First-principles data

## TiNb2Mo9 [Immm, no. 71]
r²SCAN+SOC results
average DOS within approximately ±0.4 eV of the Fermi level: 0.529 states/eV per atom

## CaIr2In9 [P6/mmm, no. 191]
TM results
average DOS within approximately ±0.4 eV of the Fermi level: 0.309 states/eV per atom

## CaCrH6 [R-3, no. 148]
r²SCAN results
net magnetic moment μ: 0.32 Bohr magnetons per atom

## In4SeS4 [C2/m, no. 12]
GGA-PBEsol results
average DOS within approximately ±0.2 eV of the Fermi level: 0.253 states/eV per atom

## W3Pd2 [I4/mmm, no. 139], +2% (110) biaxial strain
HSE06 results
theoretical VBM–CBM gap: 0.00 eV

## Hf7ZrC2N2 [Pmm2, no. 25]
BEEF-vdW results
volume: 16.1 Å^3/atom

## Cs2NpI6 [Fm-3m]
MACE-MPA-0+D3(BJ) (machine-learned potential) results
remark: without LO-TO splitting
ω_max(Γ): 151 1/cm

## Al4ZrGeO10 [Amm2]
AM05 results
theoretical VBM–CBM gap: 4.09 eV

## CrAg3 [Pm-3m, no. 221]
TM results
volume: 16.6 Å^3/atom

## Pt3Te2 [Cmcm, no. 63]
BEEF-vdW results
volume: 21.1 Å^3/atom

## LaSc3Se6 [Imm2, no. 44]
GGA-PBEsol results
electron band mass: 0.55 m_e

## KNaSrCaI6 [R3, no. 146], uniaxial strain ε = +2% along [11-20]
r²SCAN results
strain energy Es: 0.669 meV per atom
axial stress under uniaxial loading (tensile positive): 0.276 GPa